Relaxed structures from a DFT study of the gas-phase protolysis Al(CH3O)2Cl + CH3OH → Al(CH3O)3 + HCl

They can include metastable forms and fragments. Learned potentials proposed many of the starting structures.

A free molecule (1 Al, 2 C, 1 Cl, 6 H and 2 O atoms, singlet), relaxed in ωB97X-D3(BJ):
12
pbc="F F F"
Al 0.046 -0.053 0.165
C 2.278 1.592 -0.359
H 3.052 1.29 -1.086
H 2.175 2.689 -0.405
H 2.628 1.319 0.653
O 1.051 0.98 -0.684
C -2.391 -1.462 -0.055
H -2.493 -2.328 -0.731
H -3.355 -0.926 -0.037
H -2.185 -1.839 0.963
O -1.375 -0.606 -0.524
Cl 0.57 -0.655 2.1

The reactants' complex (1 Al, 3 C, 1 Cl, 10 H and 3 O atoms, singlet), relaxed in ωB97X-D3(BJ):
18
pbc="F F F"
Al 0.092 0.189 0.191
C 0.341 2.632 1.587
H -0.314 3.513 1.712
H 1.368 3.003 1.413
H 0.337 2.07 2.54
O -0.11 1.851 0.511
C 2.216 -1.324 -0.903
H 3.16 -0.75 -0.885
H 2.253 -1.999 -1.777
H 2.181 -1.95 0.008
O 1.106 -0.47 -1.004
Cl -0.077 -1.053 1.925
C -2.095 -1.325 -1.019
H -2.936 -1.224 -1.718
H -2.393 -1.865 -0.108
H -1.259 -1.843 -1.505
O -1.597 -0.013 -0.68
H -2.274 0.556 -0.289
